{"formula": "Sc5C", "sg": "R-3m", "xc": "DFT (r2SCAN)", "remark": "without LO-TO splitting", "highest Γ-point phonon frequency [cm-1]": 497}
{"formula": "ordered AlP0.5As0.25Sb0.25", "sg": "P3m1", "case": "on the lattice of Ga4P2AsSb", "xc": "M06-2X", "calculated bandgap energy [eV]": 3.08}
{"formula": "Zn2MgBeTe4", "sg": "P-42m", "xc": "DFT (PBEsol)", "volume per atom [Å³/atom]": 27.6}
{"formula": "InZnSrSi2", "sg": "Imm2", "xc": "DFT (r2SCAN)", "density of states within about 0.2 eV of the Fermi energy [states/eV per atom]": 0.199, "ħω_p (directional average) [eV]": 4.875, "mean ρ_0 × λ over crystal directions [10⁻¹⁶ Ω m²]": 23.47}